Simulation summary

With r2SCAN meta-GGA, we obtain for SrZn2Y (Fm-3m) an electrons' mean free path at 300 K of 4.162 nm.

With r2SCAN meta-GGA, we obtain for Sc3Al (Pm-3m) an electrons' mean free path at 300 K of 2.792 nm.

With DFT (PBEsol), we obtain for TaInS2 (P-6m2) an electrons' mean free path at 300 K of 7.484 nm.

Calculations on Mo2WAl (Fm-3m) with r2SCAN meta-GGA yield an electrons' mean free path at 300 K of 4.396 nm.

Calculations on ZnAgCu (P3m1) with r2SCAN meta-GGA (remark: doubtful) yield an electrons' mean free path at 300 K of 18.13 nm.

With r2SCAN meta-GGA, we obtain for AuTe2S (Cm) an electrons' mean free path at 300 K of 4.219 nm.

Calculations on ZrWNb2 (Fm-3m) with r2SCAN meta-GGA yield an electrons' mean free path at 300 K of 1.928 nm.

Calculations on Li3Zn (Fm-3m) with DFT (PBEsol) yield an electrons' mean free path at 300 K of 4.922 nm.

Calculations on ordered Ba0.5Ca0.5 (Fd-3m) (on the lattice of BaSr) with DFT (PBEsol) (remark: doubtful) yield an electrons' mean free path at 300 K of 7.105 nm.

Calculations on BaCaZnCd (F-43m) (on the lattice of BaCaZnIn) with r2SCAN meta-GGA yield an electrons' mean free path at 300 K of 3.480 nm.

With r2SCAN meta-GGA, we obtain for TaNiSi (F-43m) (remark: doubtful) an electrons' mean free path at 300 K of 1.471 nm.

Calculations on CaYAgIn (F-43m) with r2SCAN meta-GGA yield an electrons' mean free path at 300 K of 5.299 nm.

Calculations on AlB2-type magnesium diboride (P6/mmm) with DFT (PBEsol) yield an electrons' mean free path at 300 K of 19.40 nm.

Calculations on AuSb (Fm-3m) with r2SCAN meta-GGA yield an electrons' mean free path at 300 K of 6.636 nm.

Calculations on In3Li (Pm-3m) with r2SCAN meta-GGA yield an electrons' mean free path at 300 K of 9.802 nm.

With r2SCAN meta-GGA, we obtain for NbAl7 (P2/m) an electrons' mean free path at 300 K of 8.028 nm.

Calculations on ZrNbRu2 (Fm-3m) with r2SCAN meta-GGA yield an electrons' mean free path at 300 K of 3.703 nm.

With r2SCAN meta-GGA, we obtain for NbCu2Ag (P4/mmm) an electrons' mean free path at 300 K of 4.208 nm.

With r2SCAN meta-GGA, we obtain for ScCuIn (F-43m) an electrons' mean free path at 300 K of 3.625 nm.

With r2SCAN meta-GGA, we obtain for Ti2TaCd (Fm-3m) an electrons' mean free path at 300 K of 2.096 nm.

Calculations on BaSrMg (F-43m) with r2SCAN meta-GGA yield an electrons' mean free path at 300 K of 2.466 nm.

Calculations on NbMo2 (Fd-3m) with DFT (PBEsol) (remark: doubtful) yield an electrons' mean free path at 300 K of 0.903 nm.

With r2SCAN meta-GGA, we obtain for Ta (Im-3m) (+2.4% uniaxial strain along [111]) an electrons' mean free path at 300 K of 3.115 nm.

With DFT (PBEsol), we obtain for La2CuAu (Amm2) (on the lattice of La2PtAu) an electrons' mean free path at 300 K of 3.286 nm.